Q: What does HISS give for the H–C complex (H_i–C_i) in 4H-SiC (N↑ − N↓ equivalent to 1 μB at q = 0 and 0 μB at q = -1, higher-lying local minimum at q = -1)?
A: The mass-weighted atomic displacement between the relaxed 0 and -1 charge states is 0.62 amu^½ Å and the largest atom displacement on changing charge state, 0/-1 is 0.05 Å.

Q: What does HSE06 give for a germanium vacancy (V_Ge) in the vicinity of the Ge(001)-GeO2 interface (0.1 Å from interface 2 in a-GeO2, coordinated by 1 Ge and 3 O) (remark: one site in one model; one charge is only metastable; includes a wider rearrangement of the stack; not converged with the cell's size; this method missed its lab check; includes rebonding)?
A: The ΔQ between the relaxed geometries of charge states +2 and 0 is 24.6 amu^½ Å.

Task: estimate the r²SCAN result for the H–C complex (H_i–C_O) in c-In2O3 (N↑ − N↓ equivalent to 0 μB at q = +3 and 1 μB at q = +2, higher-lying local minimum at q = +3) (remark: it has rearranged away from the named sites; one charge is never the lowest (negative U)).
Answer: mass-weighted atomic displacement between the relaxed +3 and +2 charge states 3.68 amu^½ Å and largest atom displacement on changing charge state, +3/+2 0.32 Å

Task: estimate the DD-r²SCAN result for a substitutional Se impurity at the O site in baddeleyite (ZrO2) (4-fold Zr-coordinated O site, mean distance 2.21 Å, total magnetic moment 1 μB for q = +5 and 0 μB for q = +4) (remark: it has rearranged away from the named sites; one charge is never the lowest (negative U); an unsure charge correction).
Answer: mass-weighted atomic displacement between the relaxed +5 and +4 charge states 2.22 amu^½ Å and largest atom displacement on changing charge state, +5/+4 0.12 Å

Q: What does DD-r²SCAN give for Ge on Si's site next to Sn on Si's site in alpha-quartz SiO2 in P3221 (net spin 1 μB at charge -1 and 0 μB at charge -2) (remark: the same atoms are lower as another defect)?
A: The mass-weighted atomic displacement between the relaxed -1 and -2 charge states is 3.99 amu^½ Å and the largest atom displacement on changing charge state, -1/-2 is 0.35 Å.

Q: What does HSE06 give for a substitutional Sr impurity at the Hf site in ferroelectric orthorhombic HfO2 (net spin moment: 1 μB for charge -1, 0 μB for charge -2) (remark: one charge is never the lowest (negative U))?
A: The mass-weighted atomic displacement between the relaxed -1 and -2 charge states is 3.38 amu^½ Å and the largest atom displacement on changing charge state, -1/-2 is 0.25 Å.

Task: estimate the r²SCAN result for the P–P complex (P_Si–P_Si) in beta-Si3N4 (N↑ − N↓ equivalent to 1 μB at q = +1 and 0 μB at q = 0, higher-lying local minimum at q = +1) (remark: it has rearranged away from the named sites; one charge is never the lowest (negative U)).
Answer: mass-weighted atomic displacement between the relaxed +1 and 0 charge states 2.15 amu^½ Å and largest atom displacement on changing charge state, +1/0 0.35 Å

Task: estimate the HSE06 result for interstitial H near the interface of Al2O3 on Ge(001) (6.8 Å into the Ge from interface 2, the lower (001) face of Ge against Al2O3, bonded to 2 Ge at charge +1, bonded to 1 Ge at charge -1) (remark: one site in one model; this method missed its lab check; includes rebonding).
Answer: ΔQ between the relaxed geometries of charge states +1 and -1 8.5 amu^½ Å

Task: estimate the HISS result for a substitutional Zn impurity at the Ti site in tetragonal SrTiO3 (net spin moment: 0 μB for charge 0, 1 μB for charge -1) (remark: one charge is never the lowest (negative U); depends on the cell's size; may include a distortion of the host itself).
Answer: mass-weighted atomic displacement between the relaxed 0 and -1 charge states 5.78 amu^½ Å and largest atom displacement on changing charge state, 0/-1 1.13 Å

Task: estimate the HISS result for a substitutional Ir impurity at the Ti site in rutile TiO2 in P42/mnm (net spin moment: 3 μB for charge +2, 2 μB for charge +1) (remark: depends on the cell's size).
Answer: mass-weighted atomic displacement between the relaxed +2 and +1 charge states 1.52 amu^½ Å and largest atom displacement on changing charge state, +2/+1 0.09 Å

Q: What does HSE06 give for interstitial H near the interface of Si3N4 on the polar faces of Al0.25Ga0.75N (5.7 Å into the amorphous Si3N4 from interface 2, the N face, (000-1), of Al0.25Ga0.75N against Si3N4, bonded to 1 N at charge +1, bonded to 1 Si at charge -1) (remark: one site in one model; the defect moves or rebonds away from this site; its depth differs with its charge; this method missed its lab check; includes rebonding)?
A: The ΔQ between the relaxed geometries of charge states +1 and -1 is 8.4 amu^½ Å.

Q: What does HISS give for the vacancy–Mn complex (V_N–Mn_Ga) in alpha-GaN (net spin moment: 3 μB for charge +2, 4 μB for charge +1)?
A: The mass-weighted atomic displacement between the relaxed +2 and +1 charge states is 1.89 amu^½ Å and the largest atom displacement on changing charge state, +2/+1 is 0.16 Å.